Computed values

CdZnSSe(11-20) slab (P3m1), 8.0 Å thick layer by LDA -> valence band maximum below the vacuum level 6.00 eV
MoFe2B4 (Immm), (001) surface, 6.3 Å film by PBE -> total magnetic moment per atom 0.49 μB per atom
Ga2Al2N3As(010) slab (Cm), 5.1 Å thick layer by PBEsol -> electron affinity (EA) 4.15 eV
SnSi2CGe2 (P3m1), neutral Sn-site vacancy (V_{Sn}), 24-atom supercell by LDA -> net spin magnetization integrated over the cell 0.000 μB, maximum spin magnetic moment on a single atom 0.000 μB
zinc-blende ZnS (F-43m), (110) surface, 13.3 Å film by HSE06@PBE -> calculated bandgap energy 3.56 eV [experimental value: bulk ZnS (zincblende, F-43m): band gap 3.8 eV (direct)]
cubic CsPbCl3 (Pm-3m) by PBEsol -> unit cell dimension a 5.616 Å, density ρ 4.185 g/cm3, average nearest-neighbour interatomic distance 3.041 Å, mean bond length at the Pb site for 6-fold coordination 2.808 Å [experimental value: a = 5.61 Å (cubic perovskite), density 4.168 g/cm³ (cubic perovskite, 323 K, X-ray)]
lithium tetraselenophosphate(100) slab (I-42m), 11.9 Å thick layer by HSE06 -> valence band maximum below the vacuum level 5.95 eV
Na3AuS2 (R-3c), Mn substituting for Au (Mn_{Au}), 1-in-4 replacement by PBEsol -> substitution energy E_sub 1.42 eV
barium monosilicide, (001)-cut slab, t ≈ 10 Å, outermost Ba atoms replaced with La by PBEsol (remark: doubtful) -> density of states N(E) averaged over approximately E_F ± 0.2 eV 0.286 states/eV per atom
beta-lead(II) oxide (Pbcm), two-dimensional crystal, 1-layer-thick film by revPBE+D3(BJ) -> energy of cleavage 0.58 J/m²
TaWN2 (Pmm2), O substituting for N (O_{N}) (next to 4 Ta and 2 W), x_O = 25% by r2SCAN -> unit cell dimension a 2.936 Å, b-axis length 2.881 Å, c 5.080 Å, ⟨d_NN⟩ (dopant site, 6-fold coordination) 2.276 Å, ΔV_atom/V_atom 2.098 %
AlGaPAs (R3m) by PET-OMat-S (machine-learned potential) -> frequency of the highest optical mode at Γ in the computed cell 435.6 cm-1
NbW(100) slab (Cmmm), 9.6 Å thick layer by WC -> density of states N(E) averaged over approximately E_F ± 0.2 eV 1.249 states/eV per atom
rock-salt zirconium nitride, C substituting for N (C_{N}), x_C = 25% by r2SCAN -> density of states N(E) averaged over approximately E_F ± 0.4 eV 0.282 states/eV per atom
ZrTiSi2 (Pmn21), neutral Ti vacancy, 32-atom cell by PBE -> density of states N(E) averaged over approximately E_F ± 0.4 eV 0.453 states/eV per atom
FeNiB2, (010)-cut slab, about 7 Å thick, orientation given in the ordered crystal's axes, with manganese in place of the outermost iron by PBEsol -> total magnetic moment per atom 0.38 μB per atom
Sr2TiSnO6 (P4/mmm) by r2SCAN -> ΔE_f -2.98 eV/atom
ordered Sn0.1Si0.9 (R3m), Al substituting for Sn (Al_{Sn}), 1-in-4 replacement by B3LYP (remark: doubtful) -> calculated largest spacing between adjacent energy levels near the Fermi level 0.379 eV, calculated highest occupied to lowest unoccupied eigenvalue gap 0.000 eV, net spin magnetization integrated over the cell 0.000 μB, maximum spin magnetic moment on a single atom 0.000 μB
SnGeSb4Se8 (Cm), sheet, 1 layer by HSE06@PBE (remark: doubtful: the step to a band edge, which was taken from another method's bands, may not hold here) -> calculated bandgap energy 0.25 eV
Sc2InN3 (P-3m1), Sn substituting for In (Sn_{In}), 1-in-6 replacement by SevenNet-0+D3(BJ) (machine-learned potential) -> substitution energy E_sub 0.52 eV
cubic perovskite strontium stannate by PBE -> bulk modulus K 144 GPa
In2PAs (Cm) by r2SCAN -> calculated bandgap energy 0.48 eV
cobalt monoboride(001) slab (Pnma), 5.8 Å thick layer by PBEsol -> average nearest-neighbour interatomic distance 1.886 Å, distance between the top and bottom atomic planes of the slab 4.577 Å, minimum distance between any two atoms 1.726 Å
Zn6SSe5 (P1), neutral Zn-site vacancy (V_{Zn}) (site 4 of 6), 24-atom supercell by PBEsol (remark: doubtful: the moment doesn't fit the electron count, so bands are partly filled on this k-mesh) -> net spin magnetization integrated over the cell 0.500 μB, maximum spin magnetic moment on a single atom 0.088 μB